Computed values

Compound; Symmetry; System; Method; Remark; Result
amorphous indium gallium zinc oxide with an atomic ratio of In:Ga:Zn = 1:1:2; -; "O atom (of a hydroxyl; neighbours Zn at 1.99 Å (which has 4 O), Zn at 2.14 Å (5 O), In at 2.26 Å (5 O); H at 0.989 Å; 0.99 Å from the defect) at interstitial H (charge -1; as a hydroxyl; nearest metals Zn at 2.5 Å, Zn at 2.6 Å, Zn at 2.6 Å, Zn at 2.6 Å and In at 2.7 Å)"; LAK ΔSCF on r2SCAN geometries; "a learned potential made the glass; it may ionize in a larger cell; metals trap two of the electrons, and in HSE06 such forms are almost never as stable as charge +1; includes a lasting rearrangement of the glass; without the cell's charged background, about 0.2 eV higher per unit of positive charge"; O 1s chemical shift in binding energy, referenced to the average of all O sites in the defect-free film 0.65 eV
monoclinic-phase (001) HfO2 on top of a-SiO2; -; "O atom (bonded to 2 Si at 1.62 to 1.65 Å with an angle of 109°; 5.3 Å from the defect's centre; 2.0 Å into the amorphous SiO2 from the interface) at an O vacancy (charge 0; 6.2 Å into the amorphous SiO2 from the interface) in a stack"; r2SCAN ΔSCF on HSE06 geometries; "atoms' shifts narrowly missed their lab check; one small model of the interface"; O 1s core-level shift relative to the same atom in the defect-free structure -0.02 eV
a-Al2O3 on a-SiO2; -; "O atom (bonded to 3 Al at 1.77 to 1.85 Å; 2.0 Å from the defect's centre; 1.6 Å into the amorphous Al2O3 from the interface) at an O vacancy with added 2 H (charge +2; 3.0 Å into the amorphous Al2O3 from the interface) in a stack"; HSE06 ΔSCF; "atoms' shifts narrowly missed their lab check; one small model of the interface"; ΔBE(O 1s) vs. the interior mean of defect-free amorphous Al2O3 1.69 eV
adsorbate-free W (110) facet; -; "O atom (in CO; bonded to C, and to W of the surface; one of 2 alike) of the adsorbed product of the step Co(C5H5)(CO)* → Co(C5H5)* + CO* (earlier: CoCp(CO)2 dissociates at its bond to CO), areal coverage of 0.88 per square nanometer"; RPBE ΔSCF on r2SCAN+rVV10 geometries; "not checked against measurements; the product may have lower forms"; E_B(O 1s) plus adsorbate-free surface work function, minus E_B of O bonded to C in gaseous CoCp(CO)2 -3.14 eV
amorphous In-Ga-O with In:Ga = 1:2; -; "O atom (neighbours Ga at 1.86 Å (which has 4 O), Ga at 1.89 Å (5 O), In at 2.13 Å (4 O); 3.47 Å from the defect) at interstitial H (charge -1; as H on metal; nearest metals Ga at 1.6 Å, In at 1.9 Å, Ga at 2.9 Å, Ga at 3.3 Å and In at 3.6 Å)"; LAK ΔSCF on r2SCAN geometries; "not checked against measurements; a learned potential made the glass; usually not the lowest form at this charge; without the cell's charged background, about 0.2 eV higher per unit of positive charge"; O 1s chemical shift in binding energy, referenced to the average of all O sites in the defect-free film 0.32 eV
amorphous HfO2 on amorphous In3GaZn2O8; -; "O atom (bonded to 1 H at 0.98 Å, 1 Zn at 1.99 Å and 1 Hf at 2.12 Å; bonded to the added H; 0.1 Å into the amorphous HfO2 from the interface) at an O vacancy with added 2 H (charge +4; at the interface) in a stack"; PBEsol ΔSCF on HSE06 geometries; "atoms' shifts narrowly missed their lab check; one small model of the interface; includes a wider rearrangement of the stack; the passivant doesn't stay bonded at the defect"; "O 1s core-level shift relative to the same atom in the defect-free structure 2.01 eV; O 1s binding-energy shift excluding final-state screening, vs. the same atom with no defect 1.40 eV; final-state (screening) contribution to the O 1s binding energy shift relative to the same atom in the defect-free structure 0.61 eV"
rutile TiO2; P42/mnm; Pt on Ti's site, charge 0, atom: O with 2 Ti at 1.95 to 1.96 Å and 1 Pt at 1.98 Å, 2.0 Å from the defect; r2SCAN ΔSCF; such values missed their lab check; "O 1s core-electron binding energy shift (ΔCEBE) relative to the pristine lattice 0.36 eV; initial-state contribution to the O 1s core-level shift relative to the perfect crystal 0.43 eV; core-hole screening component of the oxygen 1s XPS chemical shift vs. the defect-free crystal -0.07 eV"
a-HfO2 on a-Al2O3; -; "O atom (bonded to 3 Al at 1.84 to 1.92 Å and 1 Hf at 2.53 Å; 1.3 Å into the amorphous Al2O3 from the interface) in a stack"; r2SCAN ΔSCF on HSE06 geometries; "atoms' shifts narrowly missed their lab check; one small model of the interface"; O 1s chemical shift from the average binding energy in the bulk-like region of the amorphous Al2O3 0.02 eV
zircon-type ZrSiO4; -; vacancy–vacancy defect pair (V_O–V_Zr), charge 0, atom: O with 1 O at 1.49 Å, 1 Si at 1.71 Å and 1 Zr at 2.41 Å, 2.2 Å from the defect; PBEsol ΔSCF on r2SCAN geometries; "such values missed their lab check; less sure, as charge may have moved towards the hole"; O 1s core-electron binding energy shift (ΔCEBE) relative to the pristine lattice 2.11 eV
beta-Si3N4; P63/m; Hf on Si's site next to O on N's site, charge +1, on the N site with 3 Si at 1.73 Å, atom: O with 2 Si at 1.72 to 1.73 Å and 1 Hf at 2.04 Å, part of the defect; PBEsol ΔSCF on r2SCAN geometries; such values missed their lab check; O 1s core-level shift with respect to O_N in the +1 charge state -0.50 eV
Ru(0001)–amorphous SiO2–Ru(0001) junction with O added at an areal density of 1.1 nm⁻²; -; "O atom (bonded to 1 Si at 1.66 Å, 1 Al at 1.88 Å and 1 Ru at 2.20 Å; bonded to the added Al; 1.6 Å into the amorphous SiO2 from the electrode's outer plane) at Al on Ru's site (in the electrode's outer plane) in a stack"; PBEsol ΔSCF on r2SCAN geometries; "atoms' shifts narrowly missed their lab check; one small model of the interface; the shift's zero is unsure by a few tenths of an eV"; "O 1s core-level shift (CLS) referenced to the average binding energy 3 to 5.5 Å from the metal in amorphous SiO2 with the defect absent -1.28 eV; initial-state contribution to the O 1s core-level shift relative to the average line 3 to 5.5 Å from the metal in defect-free amorphous SiO2 0.29 eV; O 1s final-state shift relative to the mean line of defect-free amorphous SiO2 between 3 and 5.5 Å from the metal -1.57 eV"
β-gallia; C2/m, monoclinic; Al–Be defect pair (Al_Ga–Be_Ga), charge -1, on the Ga site with 6 O at 1.94 to 2.07 Å and the Ga site with 4 O at 1.84 to 1.87 Å, atom: O with 1 Be at 1.84 Å, 2 Ga at 1.98 to 2.07 Å and 1 Al at 1.99 Å, 1.8 Å from the defect; r2SCAN ΔSCF; such values missed their lab check; "O 1s core-level shift relative to the same site in the perfect crystal -1.00 eV; O 1s XPS chemical shift vs. the mean of all oxygen sites in the defect-free crystal -0.90 eV; O 1s BE shift due to initial-state effects, relative to the same lattice site in the pristine bulk -1.16 eV; final-state contribution to the O 1s core-level shift relative to the same site in the perfect crystal 0.16 eV"
amorphous Al2O3 on amorphous In3GaZn2O8; -; "O atom (bonded to 1 Ga at 1.83 Å, 1 Zn at 1.84 Å and 1 In at 2.16 Å; 3.7 Å from the defect's centre; 1.8 Å into the amorphous In3GaZn2O8 from the interface) at an In vacancy with added H (charge 0; 1.7 Å into the amorphous In3GaZn2O8 from the interface) in a stack"; r2SCAN ΔSCF on HSE06 geometries; "atoms' shifts narrowly missed their lab check; one small model of the interface"; O 1s core-level shift relative to the same atom in the defect-free structure -0.16 eV
a-SiO2 on a-InGaZnO4; -; "O atom (bonded to 2 Zn at 1.98 to 2.00 Å and 2 In at 2.19 Å; 2.7 Å from the defect's centre; 6.4 Å into the amorphous InGaZnO4 from the interface) at interstitial O (charge -2; 4.4 Å into the amorphous InGaZnO4 from the interface) in a stack"; r2SCAN ΔSCF on HSE06 geometries; "atoms' shifts narrowly missed their lab check; one small model of the interface; atoms move off their sites; not converged with the cell's size"; ΔBE(O 1s) vs. the interior mean of defect-free amorphous InGaZnO4 -1.01 eV
cubic Y2O3; Ia-3; Ge on Y's site next to Zr on Y's site, charge 0, on the Y site with 6 O at 2.28 Å and the Y site with 6 O at 2.25 to 2.33 Å, atom: O with 1 Zr at 2.10 Å and 2 Y at 2.20 to 2.21 Å, 2.1 Å from the defect; HSE06 ΔSCF on r2SCAN geometries; such values missed their lab check; O 1s core-electron binding energy shift (ΔCEBE) relative to the pristine lattice -0.37 eV
amorphous indium gallium zinc oxide with an atomic ratio of In:Ga:Zn = 3:2:1; -; "O atom (of a hydroxyl; neighbours In at 2.26 Å (which has 6 O), In at 2.28 Å (7 O), In at 2.39 Å (6 O), In at 2.54 Å (6 O); H at 0.981 Å; 0.98 Å from the defect) at interstitial H (charge +1; as a hydroxyl; nearest metals In at 2.6 Å, In at 2.7 Å, In at 2.7 Å, Ga at 2.8 Å and In at 3.0 Å)"; r2SCAN ΔSCF; "a learned potential made the glass; without the cell's charged background, about 0.2 eV higher per unit of positive charge"; O 1s chemical shift in binding energy, referenced to the average of all O sites in the defect-free film 1.21 eV
antiferrodistortive strontium titanium oxide; -; Al–Nb defect pair (Al_Ti–Nb_Ti), charge 0, atom: O with 1 Al at 1.92 Å, 1 Nb at 1.96 Å and 4 Sr at 2.74 to 2.82 Å, 1.9 Å from the defect; HSE06 ΔSCF on r2SCAN geometries; such values missed their lab check; "O 1s core-level shift relative to the same site in the perfect crystal 0.29 eV; O 1s XPS chemical shift vs. the mean of all oxygen sites in the defect-free crystal 0.30 eV"
amorphous Ga-Zn oxide (Ga:Zn = 1:1); -; "O atom (neighbours Ga at 1.85 Å (which has 4 O), Ga at 1.86 Å (5 O), Zn at 2.00 Å (4 O); 1.65 Å from the defect) at an O vacancy (charge +2; the missing O was bonded to 2 Ga and 1 Zn; nearest metals Zn at 1.8 Å, Ga at 2.0 Å, Ga at 2.4 Å, Ga at 3.0 Å and Zn at 3.2 Å)"; r2SCAN ΔSCF; "not checked against measurements; a learned potential made the glass; without the cell's charged background, about 0.2 eV higher per unit of positive charge"; O 1s chemical shift in binding energy, referenced to the average of all O sites in the defect-free film 0.31 eV
amorphous indium gallium zinc oxide with an atomic ratio of In:Ga:Zn = 1:3:2; -; "O atom (neighbours Ga at 1.91 Å (which has 4 O), Ga at 2.02 Å (5 O), Zn at 2.24 Å (4 O), In at 2.26 Å (6 O); 2.18 Å from the defect) at an O vacancy holding one H (charge +1; as H on metal; the missing O was bonded to 2 Ga and 2 Zn; nearest metals Zn at 1.7 Å, Ga at 1.9 Å, Ga at 2.3 Å, Zn at 2.4 Å and Ga at 3.4 Å)"; HSE06 ΔSCF on r2SCAN geometries; "not checked against measurements; a learned potential made the glass; without the cell's charged background, about 0.2 eV higher per unit of positive charge"; O 1s chemical shift in binding energy, referenced to the average of all O sites in the defect-free film -0.22 eV
amorphous In-Ga-Zn oxide (In:Ga:Zn = 3:1:1); -; "O atom (neighbours In at 2.09 Å (which has 6 O), In at 2.12 Å (5 O), In at 2.23 Å (5 O), In at 2.53 Å (5 O); 2.55 Å from the defect) at interstitial H (charge -1; as H on metal; nearest metals In at 1.8 Å, In at 2.0 Å, Ga at 3.2 Å, Zn at 3.3 Å and Ga at 3.5 Å)"; r2SCAN ΔSCF; "not checked against measurements; a learned potential made the glass; usually not the lowest form at this charge; without the cell's charged background, about 0.2 eV higher per unit of positive charge"; O 1s chemical shift in binding energy, referenced to the average of all O sites in the defect-free film -0.64 eV
HfO2/SiO2 on Si(110); -; "O atom (bonded to 3 Hf at 2.02 to 2.28 Å; 5.2 Å from the defect's centre; 3.2 Å into the amorphous HfO2 from the SiO2/HfO2 interface nearest the channel's lower face) at interstitial H (charge +1; 5.2 Å into the amorphous HfO2 from the SiO2/HfO2 interface nearest the channel's lower face) in a stack"; PBEsol ΔSCF on HSE06 geometries; "atoms' shifts narrowly missed their lab check; one small model of the interface; includes a wider rearrangement of the stack; a final state kept from drawing electrons into an empty level"; "O 1s core-level shift relative to the same atom in the defect-free structure 1.35 eV; O 1s binding-energy shift excluding final-state screening, vs. the same atom with no defect 1.37 eV; final-state (screening) contribution to the O 1s binding energy shift relative to the same atom in the defect-free structure -0.02 eV"
amorphous In-Ga-Zn oxide (In:Ga:Zn = 1:2:1); -; "O atom (of a hydroxyl; neighbours In at 2.16 Å (which has 5 O), In at 2.24 Å (5 O), In at 2.65 Å (5 O); H at 0.974 Å; 0.97 Å from the defect) at an O vacancy holding two H (charge +2; as one H on metal and a hydroxyl; the missing O was bonded to 2 In, 1 Ga and 1 Zn; nearest metals Zn at 2.0 Å, In at 2.2 Å, In at 2.3 Å, Ga at 2.5 Å and In at 3.4 Å)"; r2SCAN ΔSCF; "a learned potential made the glass; without the cell's charged background, about 0.2 eV higher per unit of positive charge"; O 1s chemical shift in binding energy, referenced to the average of all O sites in the defect-free film 1.87 eV
a-Ta2O5 functionalized with OH at 4.7 groups/nm²; -; "O atom (in C2H3O2; bonded to C; accepting an H bond from O) of reacted acetic acid (split into C2H3O2 (on Ta) and H (on O)), areal coverage of 0.79 per square nanometer"; HSE06 ΔSCF on r2SCAN+rVV10 geometries; "not checked against measurements; one small patch, and a learned potential made the glass; the surface is metastable, as it has a lower form; other products may be lower"; E_B(O 1s) − E_B(O 1s, O bonded to C in AcOH gas) -1.92 eV
amorphous In-Zn-O with In:Zn = 5:1; -; "O atom (of a hydroxyl; neighbours In at 2.24 Å (which has 6 O), In at 2.42 Å (5 O), In at 2.51 Å (5 O); H at 0.971 Å; 0.97 Å from the defect) at an O vacancy holding two H (charge +2; as one H on metal and a hydroxyl; the missing O was bonded to 3 In; nearest metals In at 2.0 Å, In at 2.3 Å, In at 2.7 Å, Zn at 2.8 Å and In at 3.5 Å)"; HSE06 ΔSCF on r2SCAN geometries; "a learned potential made the glass; without the cell's charged background, about 0.2 eV higher per unit of positive charge"; O 1s chemical shift in binding energy, referenced to the average of all O sites in the defect-free film 1.65 eV